Calculated properties

amorphous InGaZnO4 of low density (4.75 g/cm³), Ga atom (bonded to 4 O; 3.82 Å from the defect) at interstitial H (charge -1; as H on metal; nearest metals In at 1.7 Å, In at 3.0 Å, Ga at 3.2 Å, In at 3.3 Å and Zn at 3.6 Å) | HSE06 on r²SCAN geometries (remark: such values missed their lab check; a learned potential made the glass; usually not the lowest form at this charge) | quadrupole interaction constant C_Q of the ⁷¹Ga nucleus: 15.4 MHz